DFT results

crystal	case	theory	remark	result
wurtzite aluminum nitride	defect pair of the nitrogen vacancy and an yttrium substitutional on aluminum (V_N–Y_Al), charge -2, spin 1/2, about Cs symmetry, nucleus: N with 4 Al at 1.84 to 1.97 Å, 3.73 Å from the atom with the most spin, mean of 2 alike	r2SCAN on HSE06 geometries	in a test radical the isotropic part was over 25% off the all-electron value	isotropic ¹⁴N hfcc 2.73 MHz; ¹⁴N anisotropic hyperfine constant b (A∥ = a + 2b) 0.64 MHz
wurtzite gallium(III) nitride	defect pair of a manganese substitutional on gallium and a fluorine substitutional on nitrogen (Mn_Ga–F_N), charge +1, spin 5/2, about Cs symmetry, nucleus: N with 3 Ga at 1.90 to 1.92 Å and 1 Mn at 2.03 Å, 2.03 Å from the atom with the most spin	r2SCAN on HSE06 geometries	in a test radical the isotropic part was over 25% off the all-electron value	isotropic ¹⁴N hfcc 1.74 MHz; ¹⁴N anisotropic hyperfine constant b (A∥ = a + 2b) 0.33 MHz
β-silicon nitride	defect pair of a phosphorus substitutional on silicon and a magnesium substitutional on silicon (P_Si–Mg_Si), charge +1, spin 1, about C1 symmetry, nucleus: N with 2 Si at 1.74 Å and 1 Mg at 1.98 Å, with the most spin	DD-PBE0 on HSE06 geometries	-	isotropic ¹⁴N hfcc 11.5 MHz; ¹⁴N anisotropic hyperfine constant b (A∥ = a + 2b) 18.1 MHz; CQ(¹⁴N) 5.09 MHz; spin-up minus spin-down electron count in the atom's Voronoi cell 0.750 electrons